r2SCAN gives Hf$_{3}$NbC$_{2}$Si$_{2}$ [P3m1, trigonal] a density of states within about 0.2 eV of the Fermi energy of 0.444 states/eV per atom.
PBEsol gives Zr$_{5}$Mo [C2/m, monoclinic] a density of states within about 0.2 eV of the Fermi energy of 1.299 states/eV per atom.
HSE06 gives Ti$_{6}$O [P-31m, trigonal] (+2.4% uniaxial deformation along [0001]) a density of states within about 0.2 eV of the Fermi energy of 0.473 states/eV per atom, an E$_{strain}$ of 7.284 meV atom⁻¹ and a longitudinal stress in uniaxial tension (+) or compression (−) of 6.487 GPa.
mBEEF predicts that Cu3BiS4 [I-42m] has a density of states within about 0.2 eV of the Fermi energy of 0.627 states/eV per atom.
r2SCAN+SOC gives ZrAuZn$_{4}$ [P6/mmm, hexagonal] a density of states within about 0.2 eV of the Fermi energy of 0.383 states/eV per atom.
LDA predicts that MgLa$_{2}$N$_{2}$ [I4/mmm, tetragonal] has a density of states within about 0.2 eV of the Fermi energy of 0.392 states/eV per atom.
r2SCAN predicts that La$_{2}$Fe$_{2}$Al$_{2}$C [C2/m, monoclinic] (biaxially strained by -0.8% in the (001) plane) has a density of states within about 0.2 eV of the Fermi energy of 0.606 states/eV per atom, an E$_{strain}$ of 1.080 meV atom⁻¹ and an average of the two in-plane principal stresses (tension taken as positive) of -1.193 GPa.
HSE06 gives Pt$_{2}$In$_{2}$Sn [P-3m1, trigonal] a density of states within about 0.2 eV of the Fermi energy of 0.245 states/eV per atom.
vdW-DF3-opt2 gives ZrScInAl [I4/mmm, tetragonal] a density of states within about 0.2 eV of the Fermi energy of 0.856 states/eV per atom.
revTPSS predicts that NbRh$_{2}$Zn [I4/mmm, tetragonal] has a density of states within about 0.2 eV of the Fermi energy of 0.385 states/eV per atom and an avg. Fermi velocity v$_{F}$ of 5.696 10⁵ m/s.
r2SCAN predicts that Zr$_{3}$In$_{2}$Al [P4/mmm, tetragonal] has a density of states within about 0.2 eV of the Fermi energy of 0.636 states/eV per atom, a Drude plasma energy ħω_p averaged over directions of 4.614 eV, a free-carrier plasma energy in the ab plane of 5.295 eV, a c-axis unscreened plasma energy of 2.794 eV, an orientationally averaged ρλ figure of merit of 13.03 10⁻¹⁶ Ω m² and a (ρλ)_ab of 9.805 10⁻¹⁶ Ω m².
HISS gives ZrTaSnS$_{6}$ [P3m1, trigonal] a density of states within about 0.2 eV of the Fermi energy of 0.222 states/eV per atom.
HSE12s predicts that Pd5Ag [P4/mmm] has a density of states within about 0.2 eV of the Fermi energy of 0.999 states/eV per atom.
LDA predicts that Ta$_{2}$NbRu [P4/mmm, tetragonal] has a density of states within about 0.2 eV of the Fermi energy of 0.503 states/eV per atom and an avg. Fermi velocity v$_{F}$ of 5.704 10⁵ m/s.
PBEsol gives CaPtSiGe$_{2}$ [I4mm, tetragonal] a density of states within about 0.2 eV of the Fermi energy of 0.320 states/eV per atom, a Hill shear modulus of 32.99 GPa, a Young's modulus (Voigt–Reuss–Hill average) of 89.08 GPa, a single-crystal elastic constant C11 of 132.8 GPa, a single-crystal elastic constant C12 of 72.41 GPa and a single-crystal elastic constant C13 of 84.40 GPa.
r2SCAN+rVV10 predicts that Ag$_{5}$Sn [P-62m, hexagonal] has a density of states within about 0.2 eV of the Fermi energy of 0.303 states/eV per atom.
SCAN predicts that MgIn$_{3}$ [Pm-3m, cubic] has a density of states within about 0.2 eV of the Fermi energy of 0.338 states/eV per atom.
r2SCAN gives ScPd$_{2}$Mg$_{2}$ [P-3m1, trigonal] a density of states within about 0.2 eV of the Fermi energy of 0.536 states/eV per atom, a Drude plasma energy ħω_p averaged over directions of 5.095 eV, a free-carrier plasma energy in the ab plane of 5.030 eV, a c-axis unscreened plasma energy of 5.223 eV, an orientationally averaged ρλ figure of merit of 12.40 10⁻¹⁶ Ω m² and a (ρλ)_ab of 13.00 10⁻¹⁶ Ω m².
WC predicts that Ga4AlAs2Bi3 [Imm2] has a density of states within about 0.2 eV of the Fermi energy of 0.044 states/eV per atom.
HSEsol gives SrMgCu$_{2}$ [R3m, rhombohedral] a density of states within about 0.2 eV of the Fermi energy of 0.398 states/eV per atom and an avg. Fermi velocity v$_{F}$ of 7.214 10⁵ m/s.
LDA+SOC gives TaMoVCrC$_{2}$ [P4mm, tetragonal] (+1% uniaxial deformation along [110]) a density of states within about 0.2 eV of the Fermi energy of 0.546 states/eV per atom.
WC predicts that MgZrAuPd [F-43m, cubic] has a density of states within about 0.2 eV of the Fermi energy of 0.698 states/eV per atom and an avg. Fermi velocity v$_{F}$ of 4.764 10⁵ m/s.
PBEsol predicts that Au$_{2}$ZnGeTe$_{4}$ [I-42m, tetragonal] has a density of states within about 0.2 eV of the Fermi energy of 0.226 states/eV per atom, a Hill shear modulus of 16.09 GPa, a Young's modulus (Voigt–Reuss–Hill average) of 43.91 GPa, a single-crystal elastic constant C11 of 67.57 GPa, a single-crystal elastic constant C12 of 45.79 GPa and a single-crystal elastic constant C13 of 48.57 GPa.
TASK predicts that LuAu4Sn [P6/mmm] has a density of states within about 0.2 eV of the Fermi energy of 0.352 states/eV per atom.
vdW-DF-cx gives MoCu4Al3 [P4/mmm] a density of states within about 0.2 eV of the Fermi energy of 0.550 states/eV per atom.
PBEsol predicts that Cu$_{3}$Sb [I4/mmm, tetragonal] (cell parameters taken from Ni$_{3}$Sb) has a density of states within about 0.2 eV of the Fermi energy of 0.347 states/eV per atom, an avg. Fermi velocity v$_{F}$ of 8.503 10⁵ m/s, a Drude plasma energy ħω_p averaged over directions of 8.126 eV, a free-carrier plasma energy in the ab plane of 8.135 eV, a c-axis unscreened plasma energy of 8.106 eV and an orientationally averaged ρλ figure of merit of 7.323 10⁻¹⁶ Ω m².
rMS-RPBEl predicts that ZrVP [P-62m, hexagonal] (cell parameters taken from ZrMoP) has a density of states within about 0.2 eV of the Fermi energy of 0.362 states/eV per atom, a spin polarization around the Fermi energy of -37.56 % and a maximum local spin moment of 1.416 μB.
HSE06 predicts that Ti4MoAl [P4/mmm] has a density of states within about 0.2 eV of the Fermi energy of 0.928 states/eV per atom.
LDA (VWN) gives RhPdCuAl [F-43m] (at 3 GPa) a density of states within about 0.2 eV of the Fermi energy of 0.275 states/eV per atom and an avg. Fermi velocity v$_{F}$ of 6.341 10⁵ m/s.
r2SCAN+SOC predicts that V2Sn [I4/mmm] (at 3 GPa) has a density of states within about 0.2 eV of the Fermi energy of 0.630 states/eV per atom and an avg. Fermi velocity v$_{F}$ of 3.358 10⁵ m/s.
PBEsol predicts that ZnAu$_{2}$Al [P4/mmm, tetragonal] (cell parameters taken from MgAu$_{2}$Al) has a density of states within about 0.2 eV of the Fermi energy of 0.250 states/eV per atom and an avg. Fermi velocity v$_{F}$ of 12.22 10⁵ m/s.
PBEsol gives PbCoCu2O4 [P4/mmm] a density of states within about 0.2 eV of the Fermi energy of 0.573 states/eV per atom, a spin polarization around the Fermi energy of -67.08 %, a Hill shear modulus of 28.54 GPa, a Young's modulus (Voigt–Reuss–Hill average) of 77.60 GPa, a single-crystal elastic constant C11 of 275.9 GPa and a single-crystal elastic constant C12 of 156.9 GPa.